Calculated properties

* CoMg₂In₂ (space group P4/mmm, No. 123): LAK electronic density of states near the Fermi level (within about 0.4 eV) 0.445 states/eV per atom
* Ti₅Al₁₁ (space group P4mm, No. 99), Al-site Zn (site 7 of 7), 1 out of 22: r2SCAN+SOC electronic density of states near the Fermi level (within about 0.4 eV) 0.441 states/eV per atom
* Ti₅C₄N (space group R-3m, No. 166), N-site P, 1 out of 4: SG4 electronic density of states near the Fermi level (within about 0.4 eV) 0.229 states/eV per atom
* RhSn₂ (space group I4/mcm, No. 140), Rh-site Nb, 1 out of 8: DFT-HSE06 electronic density of states near the Fermi level (within about 0.4 eV) 0.304 states/eV per atom
* ScRuGa (space group P-62m, No. 189), neutral Sc on the Ru site, periodic cell with 27 atoms: DFT-r2SCAN electronic density of states near the Fermi level (within about 0.4 eV) 0.539 states/eV per atom
* PdAuAgIn (space group I-4m2): DFT-PBEsol electronic density of states near the Fermi level (within about 0.4 eV) 0.356 states/eV per atom
* MgTaRu₂ (space group Fm-3m, No. 225): DFT-PBEsol electronic density of states near the Fermi level (within about 0.4 eV) 0.725 states/eV per atom
* Sc₂MnAgC (space group P4/mmm, No. 123), neutral Sc vacancy, periodic cell with 30 atoms: DFT-PBEsol (remark: not the ground state; doubtful: the cells may be in different spin or electronic states, so their differences needn't come from the stated change) electronic density of states near the Fermi level (within about 0.4 eV) 0.749 states/eV per atom, spin polarisation in the vicinity of the Fermi level -9.24 %, total spin magnetic moment of the cell 3.88 Bohr magnetons, maximum local spin moment 2.117 Bohr magnetons
* Sc₂ZrCo₃ (space group P4/mmm, No. 123): DFT-HSE06 electronic density of states near the Fermi level (within about 0.4 eV) 0.381 states/eV per atom, spin polarisation in the vicinity of the Fermi level 15.95 %, maximum local spin moment 1.559 Bohr magnetons
* Y₃Zn₂Al₇ (space group R-3m, No. 166): HSE12s (remark: doubtful) electronic density of states near the Fermi level (within about 0.4 eV) 0.281 states/eV per atom
* La₃Pd₄Ga₄ (space group Immm, No. 71): DFT-HSE06 electronic density of states near the Fermi level (within about 0.4 eV) 0.594 states/eV per atom
* ZrIr₂Cu (space group P4/mmm, No. 123), Ir-site Au, doped with 6.25% gold: DFT-PBEsol electronic density of states near the Fermi level (within about 0.4 eV) 0.589 states/eV per atom
* BaMg₆Zn₄ (space group P-6m2, No. 187), neutral Mg self-interstitial, periodic cell with 33 atoms: DFT (LDA) electronic density of states near the Fermi level (within about 0.4 eV) 0.374 states/eV per atom
* Zr₈In₂C₃N₃ (space group P-3m1, No. 164), neutral N vacancy (site 2 of 2), periodic cell with 48 atoms: DFT-HSE06 electronic density of states near the Fermi level (within about 0.4 eV) 0.263 states/eV per atom
* Mg3RhZn8 (space group R3m), Sn substituting for Zn (site 3 of 4), 3.12% Sn: DFT-PBEsol electronic density of states near the Fermi level (within about 0.4 eV) 0.252 states/eV per atom
* Ru₃Co₃Ni₂Al₄ (space group P2/m, No. 10), Co-site Pd (8-fold site), doped with 16.7% palladium: MS-PBEl electronic density of states near the Fermi level (within about 0.4 eV) 0.703 states/eV per atom, spin polarisation in the vicinity of the Fermi level -2.23 %, maximum local spin moment 1.320 Bohr magnetons